Relaxed structures from a DFT study of interstitial Be at the Ga core of the 30° Shockley partial in GaAs (F-43m)

They can include metastable forms and reference structures, such as a clean host or a free molecule. Learned potentials proposed many of the starting structures, and made any amorphous part.

The defect in the perfect supercell (As288BeGa288), relaxed in r2SCAN:
577
Lattice="20.8284 -19.6372 0 20.8284 19.6372 0 0 0 16.0337" pbc="T T T"
As 20.829 -17.184 0.002
Ga 23.143 -16.365 0.002
As 16.2 -13.911 0.003
As 23.144 -13.91 0.003
Ga 18.514 -13.092 0.003
Ga 25.458 -13.092 0.004
As 11.572 -10.634 0.002
As 18.513 -10.638 0.002
As 25.459 -10.637 0.005
Ga 13.886 -9.817 0.002
Ga 20.826 -9.82 0.004
Ga 27.773 -9.818 0.014
As 13.885 -7.363 0.001
As 20.821 -7.365 0.005
As 27.784 -7.363 0.016
Ga 9.258 -6.545 0
Ga 16.199 -6.545 0.002
Ga 23.132 -6.546 0.011
As 9.258 -4.09 0.001
As 16.2 -4.091 0.001
As 23.138 -4.091 0.005
As 30.091 -4.096 0.012
As 37.031 -4.1 0.019
Ga 4.629 -3.272 0.001
Ga 11.572 -3.273 0.001
Ga 18.514 -3.273 0.002
Ga 25.452 -3.272 0.012
As 4.629 -0.818 0.001
As 11.572 -0.818 0.001
As 18.515 -0.819 0.001
As 25.456 -0.817 0.004
As 32.403 -0.831 0.015
As 39.342 -0.822 0.004
Ga -0.001 -0.002 0.002
Ga 6.943 0 0.002
Ga 13.886 0 0.001
Ga 20.829 0 0.002
Ga 27.769 0.005 0.011
Ga 34.714 -0.002 0.012
As 6.944 2.455 0.002
As 13.887 2.454 0.002
As 20.83 2.454 0.001
As 27.77 2.459 0.004
As 34.715 2.453 0.004
Ga 9.259 3.274 0.003
Ga 16.201 3.271 0.002
Ga 23.143 3.273 0.002
Ga 30.082 3.284 0.01
Ga 37.029 3.272 0.004
As 9.261 5.729 0.005
As 16.203 5.725 0.005
As 23.144 5.727 0.001
As 30.084 5.736 0.004
Ga 11.576 6.549 0.007
Ga 18.516 6.546 0.002
Ga 25.458 6.547 0.001
Ga 32.4 6.549 0.003
As 11.581 9.001 0.021
As 18.516 8.999 0.004
As 25.458 9.001 0
Ga 13.894 9.838 0.037
Ga 20.829 9.818 0.001
Ga 27.772 9.82 0.001
As 20.832 12.272 0.005
As 27.773 12.274 0
Ga 16.185 13.078 0.035
Ga 23.145 13.091 0.001
As 23.144 15.546 0.001
Ga 18.513 16.36 0.006
Ga 30.109 -6.554 0.087
Ga 32.415 -3.292 0.086
As 13.879 12.279 0.247
Ga 19.668 -16.369 2.006
As 19.67 -13.913 2.006
As 26.621 -13.904 2.007
Ga 15.043 -13.091 2.006
Ga 21.985 -13.093 2.006
As 15.042 -10.637 2.006
As 21.985 -10.638 2.007
As 28.947 -10.623 2.009
Ga 10.414 -9.817 2.006
Ga 17.356 -9.819 2.006
Ga 24.299 -9.819 2.008
Ga 31.254 -9.757 2.012
As 10.414 -7.363 2.005
As 17.353 -7.364 2.007
As 24.298 -7.365 2.008
As 31.398 -7.314 2.017
Ga 12.728 -6.545 2.005
Ga 19.666 -6.546 2.008
Ga 26.614 -6.549 2.013
Be 33.554 -6.543 2.043
As 33.561 -4.255 2.015
As 5.787 -4.09 2.004
As 12.729 -4.091 2.005
As 19.669 -4.091 2.007
As 26.615 -4.092 2.009
Ga 8.101 -3.272 2.005
Ga 15.043 -3.273 2.005
Ga 21.983 -3.272 2.009
Ga 28.932 -3.275 2.014
Ga 35.817 -3.305 2.009
As 1.159 -0.818 2.006
As 8.101 -0.818 2.005
As 15.044 -0.819 2.005
As 21.985 -0.818 2.007
As 28.93 -0.819 2.008
As 35.864 -0.841 2.007
Ga 3.473 0.002 2.005
Ga 10.415 0.001 2.005
Ga 17.358 -0.002 2.005
Ga 24.299 0.001 2.008
Ga 31.245 0.002 2.012
Ga 38.175 -0.012 2.007
As 38.182 2.446 2.006
As 3.474 2.457 2.006
As 10.416 2.455 2.006
As 17.359 2.451 2.005
As 24.3 2.456 2.006
As 31.242 2.457 2.007
Ga 5.789 3.277 2.006
Ga 12.73 3.273 2.006
Ga 19.672 3.272 2.005
Ga 26.613 3.276 2.008
Ga 33.557 3.274 2.007
As 12.733 5.725 2.009
As 19.674 5.726 2.005
As 26.614 5.73 2.006
As 33.557 5.729 2.006
Ga 15.048 6.542 2.012
Ga 21.987 6.545 2.005
Ga 8.108 6.559 2.007
Ga 28.927 6.551 2.008
As 15.049 8.99 2.024
As 21.988 8.999 2.005
As 28.928 9.005 2.006
Ga 17.357 9.82 2.009
Ga 24.301 9.819 2.005
As 17.369 12.272 2.023
As 24.304 12.274 2.004
Ga 19.677 13.088 2.011
Ga 26.617 13.093 2.004
As 19.675 15.544 2.008
Ga 21.987 16.364 2.006
As 13.823 12.319 3.881
As 20.828 -17.184 4.009
Ga 23.143 -16.365 4.009
As 16.2 -13.911 4.01
As 23.144 -13.91 4.01
Ga 18.514 -13.092 4.01
Ga 25.459 -13.091 4.009
As 11.571 -10.636 4.01
As 18.513 -10.638 4.01
As 25.46 -10.636 4.01
Ga 13.885 -9.818 4.01
Ga 20.827 -9.819 4.01
Ga 27.775 -9.815 4.005
As 13.883 -7.364 4.01
As 20.826 -7.364 4.01
As 27.792 -7.362 4.003
Ga 30.122 -6.559 3.962
Ga 9.258 -6.544 4.009
Ga 16.197 -6.545 4.01
Ga 23.14 -6.546 4.01
As 9.258 -4.09 4.009
As 16.199 -4.091 4.01
As 23.142 -4.091 4.011
As 30.095 -4.099 4.008
As 37.024 -4.101 4.001
Ga 4.631 -3.272 4.009
Ga 11.572 -3.273 4.01
Ga 18.512 -3.273 4.01
Ga 25.456 -3.272 4.009
Ga 32.423 -3.303 3.961
As 4.63 -0.817 4.009
As 11.572 -0.819 4.009
As 18.514 -0.819 4.01
As 25.457 -0.818 4.01
As 32.404 -0.839 4.002
As 39.341 -0.823 4.009
Ga 6.944 0.002 4.009
Ga 13.887 -0.001 4.01
Ga 20.828 0.001 4.01
Ga 27.771 0.001 4.009
Ga 34.712 -0.004 4.005
As 6.945 2.456 4.01
As 13.888 2.452 4.009
As 20.829 2.454 4.01
As 27.771 2.456 4.01
As 34.714 2.452 4.009
Ga 9.259 3.276 4.009
Ga 16.204 3.266 4.01
Ga 23.142 3.274 4.01
Ga 30.085 3.276 4.009
Ga 37.028 3.271 4.009
As 9.262 5.731 4.01
As 16.207 5.717 4.009
As 23.144 5.728 4.01
As 30.085 5.731 4.01
Ga 18.518 6.544 4.01
Ga 25.457 6.548 4.01
Ga 32.4 6.547 4.01
Ga 11.575 6.556 4.008
As 11.579 9.007 4.003
As 18.519 8.997 4.01
As 25.458 9.002 4.009
Ga 20.832 9.816 4.01
Ga 27.771 9.823 4.01
Ga 13.882 9.875 4.001
As 20.841 12.271 4.009
As 27.772 12.276 4.009
Ga 16.147 13.076 4.001
Ga 23.151 13.092 4.009
As 23.146 15.546 4.008
Ga 18.505 16.359 4.007
Ga 20.826 19.635 4.009
Ga 33.575 -6.559 5.93
Ga 19.672 -16.365 6.013
As 19.672 -13.91 6.014
As 26.616 -13.91 6.013
Ga 15.043 -13.091 6.013
Ga 21.986 -13.092 6.013
As 15.042 -10.637 6.013
As 21.986 -10.637 6.014
As 28.932 -10.636 6.012
Ga 10.414 -9.817 6.013
Ga 17.356 -9.819 6.013
Ga 24.3 -9.819 6.011
As 10.414 -7.363 6.014
As 17.354 -7.364 6.013
As 24.303 -7.364 6.01
As 31.251 -7.363 5.997
Ga 12.728 -6.545 6.014
Ga 19.666 -6.546 6.012
Ga 26.62 -6.546 6
As 5.787 -4.09 6.013
As 12.729 -4.091 6.014
As 19.669 -4.091 6.014
As 26.616 -4.092 6.011
As 33.559 -4.1 5.996
Ga 8.101 -3.272 6.013
Ga 15.043 -3.273 6.015
Ga 21.983 -3.272 6.013
Ga 28.932 -3.275 6
Ga 35.871 -3.279 6.001
As 1.158 -0.819 6.012
As 8.101 -0.818 6.013
As 15.044 -0.819 6.014
As 21.985 -0.818 6.014
As 28.93 -0.819 6.011
As 35.872 -0.821 6.011
Ga 3.472 0 6.013
Ga 10.415 0.001 6.013
Ga 17.358 -0.002 6.016
Ga 24.299 0.001 6.013
Ga 31.245 -0.005 5.999
Ga 38.185 -0.002 6.012
As 3.472 2.455 6.013
As 10.416 2.455 6.013
As 17.36 2.451 6.015
As 24.3 2.456 6.014
As 31.244 2.452 6.009
As 38.186 2.454 6.013
Ga 5.787 3.273 6.013
Ga 12.73 3.272 6.012
Ga 19.673 3.272 6.015
Ga 26.613 3.276 6.012
Ga 33.557 3.273 6.011
As 12.732 5.726 6.009
As 19.674 5.726 6.014
As 26.614 5.73 6.013
As 33.557 5.728 6.013
Ga 8.102 6.547 6.012
Ga 15.046 6.545 6.004
Ga 21.988 6.545 6.015
Ga 28.927 6.551 6.011
As 15.046 8.997 5.988
As 21.989 8.999 6.014
As 28.928 9.005 6.013
Ga 10.42 9.821 6.002
Ga 17.359 9.818 6.012
Ga 24.302 9.819 6.014
As 17.362 12.271 5.988
As 24.304 12.273 6.014
Ga 19.674 13.09 6.003
Ga 26.617 13.093 6.014
As 19.674 15.545 6.008
Ga 21.987 16.364 6.011
As 13.942 12.233 7.91
As 20.83 -17.183 8.017
Ga 23.144 -16.365 8.017
As 16.2 -13.909 8.018
As 23.143 -13.91 8.018
Ga 18.515 -13.091 8.017
Ga 25.457 -13.094 8.017
As 11.572 -10.635 8.017
As 18.513 -10.637 8.018
As 25.456 -10.639 8.017
Ga 13.886 -9.817 8.018
Ga 20.827 -9.819 8.017
Ga 27.77 -9.823 8.012
As 13.886 -7.363 8.018
As 20.823 -7.365 8.014
As 27.765 -7.367 8.012
Ga 9.257 -6.545 8.019
Ga 16.2 -6.545 8.018
Ga 23.134 -6.546 8.008
Ga 30.077 -6.545 7.981
As 9.258 -4.09 8.018
As 16.2 -4.091 8.019
As 23.14 -4.092 8.016
As 30.085 -4.09 8.012
As 37.038 -4.094 8.007
Ga 4.629 -3.273 8.017
Ga 11.572 -3.272 8.018
Ga 18.514 -3.273 8.019
Ga 25.453 -3.272 8.01
Ga 32.396 -3.263 7.979
As 4.629 -0.818 8.017
As 11.572 -0.818 8.018
As 18.515 -0.819 8.02
As 25.457 -0.818 8.017
As 32.401 -0.811 8.011
As 39.345 -0.818 8.016
Ga 0.002 0 8.017
Ga 6.943 -0.001 8.017
Ga 13.887 0 8.018
Ga 20.829 0 8.019
Ga 27.77 0.005 8.01
Ga 34.718 0.003 8.012
As 6.943 2.453 8.017
As 13.887 2.454 8.017
As 20.83 2.454 8.019
As 27.771 2.459 8.015
As 34.716 2.457 8.016
Ga 9.258 3.271 8.017
Ga 16.201 3.273 8.017
Ga 23.144 3.273 8.019
Ga 30.084 3.282 8.007
Ga 37.031 3.274 8.017
As 9.258 5.725 8.017
As 16.201 5.728 8.013
As 23.144 5.727 8.019
As 30.085 5.734 8.014
Ga 11.575 6.538 8.015
Ga 18.515 6.544 8.018
Ga 25.458 6.547 8.018
Ga 32.401 6.549 8.016
As 11.577 8.992 8.008
As 18.517 8.998 8.015
As 25.458 9.001 8.018
Ga 13.901 9.781 8
Ga 20.83 9.818 8.017
Ga 27.772 9.82 8.018
As 20.829 12.273 8.012
As 27.772 12.274 8.019
Ga 16.24 13.089 7.999
Ga 23.143 13.091 8.016
As 23.144 15.546 8.016
Ga 18.523 16.364 8.013
Ga 33.636 -6.602 9.886
Ga 19.674 -16.363 10.021
As 19.672 -13.909 10.022
As 26.611 -13.914 10.023
Ga 15.045 -13.088 10.022
Ga 21.985 -13.093 10.022
As 15.044 -10.634 10.022
As 21.983 -10.638 10.022
As 28.922 -10.646 10.021
Ga 10.415 -9.818 10.022
Ga 17.358 -9.818 10.022
Ga 24.296 -9.823 10.02
As 10.415 -7.363 10.022
As 17.358 -7.363 10.022
As 24.28 -7.368 10.016
As 31.225 -7.392 9.99
Ga 12.729 -6.545 10.022
Ga 19.672 -6.546 10.022
Ga 26.583 -6.544 9.997
As 5.786 -4.091 10.022
As 12.729 -4.09 10.022
As 19.672 -4.092 10.023
As 26.604 -4.091 10.02
As 33.578 -4.064 9.988
Ga 8.1 -3.273 10.022
Ga 15.043 -3.272 10.023
Ga 21.986 -3.273 10.022
Ga 28.911 -3.26 9.999
Ga 35.904 -3.261 10.013
As 1.158 -0.819 10.022
As 8.1 -0.819 10.022
As 15.044 -0.818 10.023
As 21.987 -0.819 10.023
As 28.925 -0.807 10.019
As 35.878 -0.809 10.02
Ga 3.472 -0.001 10.022
Ga 10.415 -0.001 10.022
Ga 17.357 0.001 10.023
Ga 24.301 0 10.022
Ga 31.231 0.03 9.996
Ga 38.195 0.005 10.021
As 3.471 2.453 10.022
As 10.415 2.453 10.022
As 17.357 2.456 10.023
As 24.301 2.454 10.023
As 31.24 2.476 10.015
As 38.188 2.459 10.022
Ga 5.785 3.269 10.022
Ga 12.73 3.269 10.022
Ga 19.672 3.273 10.023
Ga 26.615 3.274 10.022
Ga 33.561 3.279 10.019
As 12.731 5.724 10.022
As 19.672 5.727 10.023
As 26.615 5.728 10.022
As 33.559 5.733 10.021
Ga 8.099 6.535 10.022
Ga 15.047 6.537 10.022
Ga 21.986 6.546 10.023
Ga 28.929 6.547 10.022
As 15.05 8.992 10.019
As 21.986 9.001 10.022
As 28.93 9.001 10.022
Ga 10.415 9.783 10.014
Ga 17.365 9.813 10.022
Ga 24.3 9.819 10.022
As 17.367 12.269 10.018
As 24.298 12.274 10.022
Ga 19.681 13.091 10.021
Ga 26.613 13.092 10.022
As 19.675 15.545 10.021
Ga 21.989 16.364 10.021
As 20.827 -17.185 12.027
Ga 23.141 -16.369 12.027
As 16.204 -13.901 12.027
As 23.137 -13.916 12.027
Ga 18.518 -13.087 12.027
Ga 25.45 -13.105 12.028
As 25.441 -10.652 12.028
As 11.572 -10.635 12.027
As 18.516 -10.634 12.027
Ga 27.756 -9.859 12.03
Ga 13.886 -9.818 12.027
Ga 20.829 -9.818 12.028
As 13.886 -7.363 12.026
As 20.828 -7.364 12.028
As 27.661 -7.404 12.03
Ga 29.941 -6.599 12.032
Ga 9.257 -6.545 12.026
Ga 16.2 -6.545 12.027
Ga 23.141 -6.545 12.03
As 9.258 -4.091 12.026
As 16.2 -4.091 12.027
As 23.142 -4.091 12.028
As 30.046 -4.063 12.03
As 37.035 -4.09 12.028
Ga 4.629 -3.273 12.026
Ga 11.572 -3.273 12.026
Ga 18.514 -3.273 12.027
Ga 25.454 -3.272 12.03
Ga 32.402 -3.117 12.03
As 4.628 -0.819 12.027
As 11.572 -0.818 12.027
As 18.515 -0.818 12.026
As 25.458 -0.818 12.028
As 39.344 -0.818 12.028
As 32.401 -0.7 12.029
Ga 0.002 -0.001 12.027
Ga 6.943 -0.001 12.027
Ga 13.886 0 12.027
Ga 20.829 0 12.027
Ga 27.77 0.004 12.03
Ga 34.747 0.029 12.029
As 6.943 2.453 12.027
As 13.887 2.454 12.027
As 20.83 2.454 12.026
As 27.771 2.457 12.028
As 34.724 2.476 12.028
Ga 9.258 3.27 12.027
Ga 16.2 3.274 12.029
Ga 23.144 3.273 12.027
Ga 30.085 3.276 12.03
Ga 37.039 3.285 12.027
As 9.257 5.724 12.028
As 16.2 5.73 12.032
As 23.144 5.727 12.026
As 30.087 5.73 12.028
Ga 11.574 6.536 12.028
Ga 18.515 6.545 12.028
Ga 25.458 6.547 12.026
Ga 32.401 6.547 12.027
As 11.572 8.992 12.028
As 18.516 8.999 12.029
As 25.458 9.001 12.026
Ga 13.897 9.781 12.033
Ga 20.83 9.818 12.027
Ga 27.772 9.82 12.026
As 13.926 12.245 12.045
As 20.826 12.273 12.032
As 27.771 12.274 12.025
Ga 16.238 13.093 12.033
Ga 23.141 13.091 12.028
As 23.143 15.546 12.027
Ga 18.523 16.364 12.027
Ga 32.438 -5.756 12.08
Ga 19.673 -16.364 14.032
As 19.672 -13.91 14.032
As 26.613 -13.913 14.033
Ga 15.045 -13.089 14.033
Ga 21.985 -13.093 14.033
As 15.043 -10.635 14.031
As 21.983 -10.638 14.033
As 28.925 -10.643 14.038
Ga 10.415 -9.817 14.031
Ga 17.357 -9.818 14.032
Ga 24.297 -9.823 14.037
As 10.415 -7.363 14.03
As 17.356 -7.364 14.031
As 24.286 -7.367 14.042
Ga 12.729 -6.545 14.03
Ga 19.669 -6.546 14.032
As 5.787 -4.091 14.03
As 12.729 -4.091 14.031
As 19.671 -4.091 14.031
As 26.606 -4.091 14.039
Ga 8.101 -3.272 14.03
Ga 15.043 -3.273 14.031
Ga 21.984 -3.273 14.034
Ga 35.903 -3.268 14.045
As 1.157 -0.82 14.032
As 8.101 -0.818 14.031
As 15.044 -0.819 14.031
As 21.986 -0.819 14.031
As 28.926 -0.81 14.038
As 35.875 -0.813 14.037
Ga 3.471 -0.001 14.031
Ga 10.415 0 14.031
Ga 17.358 -0.001 14.031
Ga 24.3 0 14.033
Ga 38.191 0.002 14.034
As 3.471 2.453 14.031
As 10.415 2.455 14.032
As 17.359 2.453 14.031
As 24.301 2.455 14.031
As 31.241 2.469 14.042
As 38.188 2.457 14.032
Ga 5.785 3.27 14.032
Ga 12.73 3.273 14.032
Ga 19.672 3.272 14.031
Ga 26.614 3.275 14.033
Ga 33.56 3.278 14.037
As 12.73 5.727 14.035
As 19.673 5.726 14.031
As 26.615 5.729 14.031
As 33.558 5.731 14.032
Ga 8.1 6.539 14.034
Ga 15.043 6.549 14.04
Ga 21.987 6.545 14.031
Ga 28.928 6.549 14.031
As 21.987 8.999 14.031
As 28.929 9.003 14.03
Ga 10.421 9.786 14.047
Ga 17.359 9.817 14.034
Ga 24.301 9.819 14.03
As 24.301 12.273 14.03
Ga 19.668 13.09 14.04
Ga 26.615 13.092 14.03
As 19.672 15.545 14.034
Ga 21.986 16.363 14.031
As 31.229 -7.388 14.08
Ga 26.593 -6.544 14.068
As 33.574 -4.069 14.078
Ga 28.914 -3.263 14.065
Ga 31.234 0.02 14.068
As 15.042 9.006 14.056
As 17.352 12.272 14.055
Ga 33.669 -6.623 14.247
